First-principles data

crystal; symmetry; theory; result
C15H10BrClO3; P-1, triclinic; r²SCAN+rVV10; "electrons per atom (filled shells, Br 4p) 5.0; band centre from the valence band top (filled shells, Br 4p) -2.00 eV; electrons per atom (filled shells, Cl 3p) 5.1; band centre from the valence band top (filled shells, Cl 3p) -2.93 eV"
Y8CuAg2; C2/m, monoclinic; r2SCAN; "electrons per atom (filled shells, Y 4d) 2.1; band centre from the Fermi level (filled shells, Y 4d) -1.15 eV; electrons per atom (filled shells, Cu 3d) 9.7; band centre from the Fermi level (filled shells, Cu 3d) -3.02 eV; electrons per atom (filled shells, Ag 4d) 9.7; band centre from the Fermi level (filled shells, Ag 4d) -5.24 eV"
Y3AuC; Pnma, orthorhombic; r2SCAN; "electrons per atom (filled shells, Y 4d) 2.0; electrons per atom (filled shells, Au 5d) 9.6; band centre from the Fermi level (filled shells, Au 5d) -4.94 eV; electrons per atom (filled shells, C 2p) 3.4; band centre from the Fermi level (filled shells, C 2p) -1.97 eV"
Y2Cr2Ni15; R-3m, rhombohedral; r2SCAN; "electrons per atom (filled shells, Y 4d) 2.3; band centre from the Fermi level (filled shells, Y 4d) -2.81 eV; electrons per atom (filled shells, Cr 3d) 5.1; band centre from the Fermi level (filled shells, Cr 3d) -2.25 eV; electrons per atom (filled shells, Ni 3d) 8.8; band centre from the Fermi level (filled shells, Ni 3d) -2.09 eV"
C18H20Cl6N2Si2; P-1, triclinic; r²SCAN+rVV10; "electrons per atom (filled shells, N 2p) 3.8; band centre from the valence band top (filled shells, N 2p) -5.87 eV; electrons per atom (filled shells, H 1s) 0.7; band centre from the valence band top (filled shells, H 1s) -5.71 eV; electrons per atom (filled shells, Si 3p) 1.2; band centre from the valence band top (filled shells, Si 3p) -6.26 eV"
Rb5AgBi2; R-3m, rhombohedral; r²SCAN+rVV10; "electrons per atom (filled shells, Rb 4p) 6.0; band centre from the valence band top (filled shells, Rb 4p) -12.36 eV; electrons per atom (filled shells, Ag 4d) 9.9; band centre from the valence band top (filled shells, Ag 4d) -4.02 eV; electrons per atom (filled shells, Bi 6s) 1.8; band centre from the valence band top (filled shells, Bi 6s) -9.43 eV"
Tl2PbCeS4; P2/m; r²SCAN+rVV10; "electrons per atom (filled shells, Tl 6s) 1.9; band centre from the valence band top (filled shells, Tl 6s) -4.54 eV; electrons per atom (filled shells, Tl 6p) 0.9; electrons per atom (filled shells, Pb 6s) 1.9; band centre from the valence band top (filled shells, Pb 6s) -6.79 eV; electrons per atom (filled shells, Pb 6p) 1.5"
SrPt2O4; I41/a; r2SCAN; "electrons per atom (filled shells, Pt 5d) 8.0; band centre from the Fermi level (filled shells, Pt 5d) -3.32 eV; electrons per atom (filled shells, O 2p) 5.0; band centre from the Fermi level (filled shells, O 2p) -3.88 eV"
AuSn2Te; R3m; r²SCAN+rVV10; "electrons per atom (filled shells, Te 5s) 1.8; band centre from the Fermi level (filled shells, Te 5s) -11.41 eV; electrons per atom (filled shells, Te 5p) 4.1; band centre from the Fermi level (filled shells, Te 5p) -3.06 eV"
TiAuB; Cmcm, orthorhombic; r2SCAN; "electrons per atom (filled shells, Ti 3d) 2.9; band centre from the Fermi level (filled shells, Ti 3d) -2.50 eV; electrons per atom (filled shells, Au 5d) 9.6; band centre from the Fermi level (filled shells, Au 5d) -5.19 eV; electrons per atom (filled shells, B 2p) 2.7; band centre from the Fermi level (filled shells, B 2p) -4.49 eV"
RuPt3; P4/mmm, tetragonal; r2SCAN; "electrons per atom (filled shells, Ru 4d) 7.1; band centre from the Fermi level (filled shells, Ru 4d) -3.23 eV; electrons per atom (filled shells, Pt 5d) 8.9; band centre from the Fermi level (filled shells, Pt 5d) -3.76 eV"
BaCoGa; P4/nmm; r²SCAN+rVV10; "electrons per atom (filled shells, Ga 4p) 2.8; band centre from the valence band top (filled shells, Ga 4p) -2.02 eV"
Sr2IrZn3Ga4; P-4m2, tetragonal; r2SCAN; "electrons per atom (filled shells, Ir 5d) 8.2; band centre from the Fermi level (filled shells, Ir 5d) -2.50 eV; electrons per atom (filled shells, Zn 3d) 9.9; band centre from the Fermi level (filled shells, Zn 3d) -7.62 eV; electrons per atom (filled shells, Ga 4s) 1.4; band centre from the Fermi level (filled shells, Ga 4s) -6.45 eV"
Sb2Se; P1, triclinic; r²SCAN+rVV10; "electrons per atom (filled shells, Sb 5s) 1.8; band centre from the valence band top (filled shells, Sb 5s) -8.67 eV; electrons per atom (filled shells, Sb 5p) 3.0; band centre from the valence band top (filled shells, Sb 5p) -2.92 eV; electrons per atom (filled shells, Se 4p) 4.4; band centre from the valence band top (filled shells, Se 4p) -2.70 eV"
La4Zn3In5; Pm; r2SCAN; "electrons per atom (filled shells, La 5d) 2.3; band centre from the Fermi level (filled shells, La 5d) -2.20 eV; electrons per atom (filled shells, La 4f) 0.1; band centre from the Fermi level (filled shells, La 4f) -1.55 eV; electrons per atom (filled shells, Zn 3d) 9.9; band centre from the Fermi level (filled shells, Zn 3d) -7.51 eV"
Sr2YCu3O7; Pmmm, orthorhombic; r2SCAN; "electrons per atom (filled shells, Y 4d) 1.2; band centre from the Fermi level (filled shells, Y 4d) -3.96 eV; electrons per atom (filled shells, Cu 3d) 9.2; band centre from the Fermi level (filled shells, Cu 3d) -2.94 eV; electrons per atom (filled shells, O 2p) 5.1; band centre from the Fermi level (filled shells, O 2p) -3.12 eV"
CmHBr2; P63/mmc; r²SCAN+rVV10; "electrons per atom (filled shells, Cm 6d) 1.9; electrons per atom (filled shells, Cm 5f) 7.1; band centre from the valence band top (filled shells, Cm 5f) -1.96 eV; electrons per atom (filled shells, H 1s) 1.1; band centre from the valence band top (filled shells, H 1s) -2.31 eV; electrons per atom (filled shells, Br 4p) 5.2"
K4HgBi2; R-3m, rhombohedral; r²SCAN+rVV10; "electrons per atom (filled shells, Bi 6p) 4.5; band centre from the valence band top (filled shells, Bi 6p) -0.74 eV"
C5H4N2O2; Pnma; r²SCAN+rVV10; "electrons per atom (filled shells, N 2p) 3.5; band centre from the valence band top (filled shells, N 2p) -3.92 eV"
NbFe4Zn; F-43m; r2SCAN; "electrons per atom (filled shells, Nb 4d) 4.5; band centre from the Fermi level (filled shells, Nb 4d) -2.59 eV; electrons per atom (filled shells, Fe 3d) 6.8; band centre from the Fermi level (filled shells, Fe 3d) -2.43 eV; electrons per atom (filled shells, Zn 3d) 9.9; band centre from the Fermi level (filled shells, Zn 3d) -7.27 eV"
YCoIn4; Pmma, orthorhombic; r2SCAN; "electrons per atom (filled shells, In 5p) 2.2; band centre from the Fermi level (filled shells, In 5p) -3.71 eV"
Ba4SrS5; Immm, orthorhombic; r²SCAN+rVV10; "electrons per atom (filled shells, Ba 5p) 6.0; band centre from the valence band top (filled shells, Ba 5p) -11.49 eV; electrons per atom (filled shells, S 3p) 5.5; band centre from the valence band top (filled shells, S 3p) -0.81 eV"
La2Au3Ga5; Ibam; r2SCAN; "electrons per atom (filled shells, Ga 4s) 1.2; band centre from the Fermi level (filled shells, Ga 4s) -6.58 eV; electrons per atom (filled shells, Ga 4p) 2.2; band centre from the Fermi level (filled shells, Ga 4p) -3.16 eV"
GdCo3; R-3m; r2SCAN; "electrons per atom (filled shells, Gd 5d) 2.5; band centre from the Fermi level (filled shells, Gd 5d) -2.60 eV; electrons per atom (filled shells, Gd 4f) 7.0; band centre from the Fermi level (filled shells, Gd 4f) -4.96 eV; electrons per atom (filled shells, Co 3d) 7.8; band centre from the Fermi level (filled shells, Co 3d) -2.54 eV"